First-principles data

According to r²SCAN, KCr3S5 (space group C2/m) has a calculated smallest valence-to-conduction band separation at the same k-point of 1.45 eV.
At the r²SCAN level, the Ti 2p core level of TiGeSi (space group C2/c) (reference: titanium, in space group 194) shows a binding energy relative to the Fermi level of 453.64 eV, a binding energy shift ΔEB of -0.16 eV, an initial-state term of the binding energy shift ΔEB of -0.28 eV and a final-state contribution to the core-level shift of 0.11 eV.